Calculated properties

crystal	space group	system	theory	net spin on all the Ca atoms [electrons]	net spin on all the O atoms [electrons]	net spin on all the Ta atoms [electrons]	net spin on all the Zr atoms [electrons]
monoclinic ZrO<sub>2</sub>	No. 14	(Ta<sub>Zr</sub> + Ca<sub>Zr</sub>) complex, defect charge -2, electron spin 1/2, point symmetry ~C1	r2SCAN on HSE06 geometries	0.00	0.25	0.57	0.18